r2SCAN+rVV10 run on monoclinic CdICl [P21/m] finished: electron mass (at 3° from a) = 0.31 m_e, electron mass (along b) = 0.32 m_e, electron mass (at 3° from the normal to the ab plane) = 0.39 m_e
r2SCAN run on YNi4Ga6 [P-6m2] finished: mean Bader charge (Y) = 1.72 e, mean Bader charge (Ni) = -0.62 e, mean Bader charge (Ga) = 0.13 e
r2SCAN run on hexagonal erbium copper silicide (ErCuSi) [P63/mmc] (remark: metallic, and in good metals electrons carry most of the heat) finished: bulk over shear modulus = 1.62, longitudinal sound speed = 4.90 km/s, transverse sound speed = 2.85 km/s, mean sound speed = 3.16 km/s, Debye temperature = 359 K, minimum lattice thermal conductivity = 0.86 W/(m K)
r2SCAN run on HfTi4S8 [R-3m] finished: mean Bader basin volume (Hf) = 12.3 Å³, mean Bader basin volume (Ti) = 9.2 Å³, mean Bader basin volume (S) = 24.3 Å³
r2SCAN+rVV10 run on orthorhombic CeTe2 (cerium ditelluride) [Immm] finished: energy of formation = -1.48 eV per atom
r2SCAN run on orthorhombic W-Mo compound WMo2 [Cmcm] finished: interband ε2 (0.5 eV) = 31, interband ε2 (0.75 eV) = 25, interband ε2 (1 eV) = 23, interband ε2 (1.25 eV) = 19, interband ε2 (1.5 eV) = 21, interband ε2 (2 eV) = 29
r2SCAN run on orthorhombic yttrium aluminum telluride (Y7Al2Te2) [Imm2] (remark: metallic, and in good metals electrons carry most of the heat) finished: bulk over shear modulus = 1.86, longitudinal sound speed = 4.52 km/s, transverse sound speed = 2.53 km/s, mean sound speed = 2.82 km/s, Debye temperature = 274 K, minimum lattice thermal conductivity = 0.57 W/(m K)
HSE06 run on tetragonal magnesium zinc telluride (MgZnTe2) [P-4m2] finished: calculated least direct gap = 2.55 eV, calculated band gap with spin-orbit coupling = 2.25 eV, calculated least direct gap with spin-orbit coupling = 2.25 eV
r2SCAN+rVV10 run on h-ditungsten trinitride finished: plasma frequency = 3.83 eV, rms Fermi velocity = 4.09 ×10⁵ m/s, resistivity times mean free path = 14.3 ×10⁻¹⁶ Ω m², lowest plasma frequency = 2.20 eV, highest plasma frequency = 4.42 eV, resistivity times mean free path along best axis = 10.8 ×10⁻¹⁶ Ω m²
r2SCAN run on orthorhombic Mg-Pt-Al compound MgPtAl3 [Pnma] finished: states at the Fermi level = 0.25 per eV per atom
r2SCAN run on monoclinic InTa(PO4)2(SO4) [Cc] finished: quadrupole coupling size (Ta) = 1434 MHz, highest NQR line (Ta) = 299 MHz, field gradient Vzz (S) = -3.15 ×10²¹ V/m², field gradient's asymmetry (S) = 0.40, quadrupole coupling size (S) = 5.29 MHz, highest NQR line (S) = 2.71 MHz
HSE06 run on rhombohedral rubidium potassium vanadium bromide (RbK2VBr6) [R3] finished: calculated least direct gap = 2.99 eV
r2SCAN run on monoclinic Ba-Ir-Au compound Ba7IrAu3 [Cm], 193Ir Mössbauer spectroscopy finished: isomer shift against Ir metal (Ir) = 2.76 mm/s
r2SCAN run on Hf2Pd9Te [P4/mmm] finished: nearest neighbours (Hf–Pd) = 2.76 Å, nearest neighbours (Pd–Pd) = 2.79 Å, nearest neighbours (Pd–Te) = 2.82 Å
r2SCAN run on rhombohedral Ca-Cu-Au compound Ca2Cu5Au12 [R-3m] finished: unscreened plasma energy of free electrons = 5.59 eV, least unscreened plasma energy over polarisations = 4.78 eV, plasmonic quality −ε1/ε2 at 633 nm = 1.2, sunlight absorbed by an opaque piece = 28 %, daylight through a 10 nm film = 41 %, width of hyperbolic range = 0.00 eV
r2SCAN+rVV10 run on SrCuMnTe3 [P21/m] finished: electrons per atom (filled shells, Te 5p) = 4.9, band centre from the Fermi level (filled shells, Te 5p) = -2.64 eV